First-principles data

compound & symmetry & case & theory & remark & result \\
\hline
(100)-oriented YRhPO surface & No. 129 & 3.9 Å thick layer & r²SCAN & - & mean distance to the closest neighbouring atom 2.179 angstrom; slab thickness d between the centres of the outermost atoms 2.543 angstrom; minimum interatomic distance 2.142 angstrom \\
(110)-oriented Y$_{2}$ZrAs$_{3}$ surface & No. 139 & 11.3 Å thick layer & r²SCAN+D3(BJ) & - & electronic DOS in a window of about ±0.2 eV centered on the Fermi energy 0.278 states/eV per atom \\
Cu$_{2}$GaAlSe$_{4}$ & No. 121 & tin substituting for aluminum, 1 of 5 replaced & r²SCAN+D3(BJ)-ATM & - & net μ$_{spin}$ per cell 0.926 μ_B; largest single-site spin moment (m$_{max}$) 0.129 μ_B \\
TaMn & Pm-3m & (110) surface, 6.4 Å film & HISS & doubtful: it includes the strain energy of another functional's geometry & E$_{surf}$ 2.35 J/m^2 \\
MgLaRh4 & F-43m & neutral Mg vacancy, 24-atom cell & r²SCAN & - & average outward displacement of the defect's nearest neighbors 0.010 angstrom; maximum host-atom displacement Δr$_{max}$ 0.356 angstrom \\
Ca3Pd2Ga3Ge & P-62m & (10-10) surface, 12.6 Å film & HSE12 & - & workfunction 2.74 eV \\
(001)-oriented Ru$_{6}$Al$_{5}$P surface & No. 71 & 6.3 Å thick layer & HSE12s & - & workfunction 4.71 eV \\
Nb$_{3}$Ru$_{4}$Cu & No. 139 & - & HSE & - & theoretical energy gap 0.00 eV \\
SrCa$_{2}$N$_{2}$ & No. 164 & - & PBEsol+D3 & doubtful: it includes the strain energy of another functional's geometry & formation energy per atom -1.09 eV atom⁻¹ \\
TiZn6 & R-3m & (0001) surface, 6.9 Å film & BEEF-vdW & - & electronic DOS in a window of about ±0.2 eV centered on the Fermi energy 0.613 states/eV per atom \\
lacunar spinel V$_{4}$AlS$_{8}$ & No. 216 & bromine substituting for sulfur (4-fold site), 1 of 16 replaced & r²SCAN+D3(BJ) & - & substitutional energy -1.26 eV \\
(001)-oriented PtAg$_{8}$ surface & No. 139 & 4.0 Å thick layer & r²SCAN+SOC & doubtful & electronic DOS in a window of about ±0.2 eV centered on the Fermi energy 0.272 states/eV per atom \\
V$_{3}$Cr & No. 12 & - & PET-OMat-S (machine-learned potential) & - & Voigt–Reuss–Hill shear modulus 28.09 GPa; VRH Young's modulus 80.25 GPa; Hill-averaged Poisson ratio 0.429; polycrystalline longitudinal sound velocity 5.840 km s⁻¹; S-wave velocity of the polycrystalline material 2.065 km s⁻¹; elastic Debye temperature θ$_{D}$ 297.8 K \\
(110)-oriented Ir$_{3}$PtAl$_{4}$ surface & No. 123 & 4.1 Å thick layer & r²SCAN & - & electronic DOS in a window of about ±0.2 eV centered on the Fermi energy 0.539 states/eV per atom \\
TiMoCN & No. 186 & neutral nitrogen monovacancy, 32-atom simulation cell & HSE & - & electronic DOS in a window of about ±0.4 eV centered on the Fermi energy 0.192 states/eV per atom; spin polarization ratio near the Fermi energy 25.11 %; net μ$_{spin}$ per cell 9.125 μ_B; largest single-site spin moment (m$_{max}$) 0.577 μ_B \\
(110)-oriented IrRhAl$_{2}$ surface & No. 225 & 4.2 Å thick layer & PBEsol+DMFT & - & maximum long-time d-shell magnetic moment in the paramagnetic phase 0.078 μ_B; largest unscreened (instantaneous) d-shell local moment 1.118 μ_B; mass enhancement factor 1.056 \\